With HSE06, we obtain for a ruthenium dopant on a tantalum site in 6H-Ba4Ta2O9 (P63/m, no. 176) (1/4 substitution) (remark: doubtful: it includes the strain energy of another functional's geometry) a substitutional energy of 7.35 eV.

With r2SCAN+D3(BJ)-ATM, we obtain for Ru substituting for Ta in ZrTaN3 (Pnma) (1 in 8) (remark: doubtful: it includes the strain energy of another functional's geometry) a substitutional energy of 5.43 eV.

With PBEsol, we obtain for a lead dopant on a titanium site (site 1 of 2) in Ti4ZnInO2 (P-6m2, no. 187) (1/16 substitution) a substitutional energy of 2.97 eV.

Calculations on a tin dopant on a tellurium site (site 3 of 3) in monoclinic gallium(II) telluride (1/18 substitution) with MS1 (remark: doubtful: it includes the strain energy of another functional's geometry) yield a substitutional energy of 2.39 eV.